Computed values

1. am-HfO2 with a surface OH concentration of 6.7 per nm², surface Hf atom (bonded to 6 O, and to Cl of the adsorbate; 1.4 Å below the adsorbate-free surface's top heavy atom) beside intact adsorbed TaCl5, adsorbed at a surface density of 0.84 × 10¹⁴ per cm²: PBEsol ΔSCF on r2SCAN+rVV10 geometries (remark: its lab check passed, but had no case like this; one small patch, and a learned potential made the glass; its calibration, in a metal, may not carry over; a bond of the surface opens; less sure for a transition metal in a compound) Hf 4f7/2 binding energy (referenced to the vacuum level of the adsorbate-free surface, calibrated to one measured line) 20.85 eV